Simulation summary

vdW-DF-C09 predicts that triclinic PtSCl₂ (P-1) (+2.4% (100) biaxial strain) has a calculated E_gap of 1.31 eV.

PBEsol+U+SOC predicts that tetragonal NdBiTe (P4/nmm) has a maximum local spin moment of 2.831 μB and a magnitude of the largest atomic orbital magnetic moment of 3.418 μB.

r²SCAN+D3(BJ) gives C7H6BrN3O4S2 (P1) a G_Hill of 9.30 GPa, a Hill-averaged Young's modulus of 23.93 GPa and a polycrystalline Poisson's ratio ν (Hill average) of 0.287.

HSE06 gives SrFeCr2O8 (P-3m1) (-2% uniaxial strain along [11-20]) a mean density of states in a window of roughly ±0.4 eV centred on EF of 0.160 states/eV per atom, a spin polarization near the Fermi level of -100 % and a maximum local spin moment of 4.050 μB.

MS-B86bl predicts that Sc2MnGa (P4/mmm) has a magnetic moment per atom of 0.72 μB per atom.

PBEsol+DMFT predicts that cubic TaNi (Pm-3m) has a maximum dynamically screened moment of a d shell in the paramagnetic state of 0.133 μB, a largest unscreened (instantaneous) d-shell local moment of 1.060 μB and a QP mass enhancement of 1.202.

HISS predicts that PtCo3Al4 (Im-3m) (remark: doubtful) has a bulk modulus of 161 GPa.

r2SCAN predicts that tetragonal InSnAs (I4mm) has a lowest zone-centre optic mode frequency (negative when imaginary) of 16.98 cm^-1.